Computed values

crystal  symmetry  case  theory  WF [eV]
Fe$_2$Co$_{13}$($\bar{1}$13) surface  P$\bar{1}$, #2  -  r2SCAN meta-GGA  5.0
Zr$_5$Sb$_3$Se(0001) surface  P6$_3$/mcm, #193  -  r2SCAN meta-GGA  3.4
Ti$_2$V$_3$C$_4$(001) surface  C2/m, #12  -  r2SCAN meta-GGA  3.1
Ti4NiBi2  I4/mcm  (110) surface, no spin  r2SCAN meta-GGA  4.8
ZrAu$_4$(011) surface  Pnma, #62  -  r2SCAN meta-GGA  4.5
Ca$_2$In(210) surface  Pnma, #62  -  r2SCAN meta-GGA  3.1
Pd$_6$Te(01$\bar{1}$2) surface  R$\bar{3}$m, #166  -  r²SCAN+rVV10  4.7
LaGd$_2$Ni$_9$(10$\bar{1}$1) surface  R$\bar{3}$m, #166  -  r2SCAN meta-GGA  3.0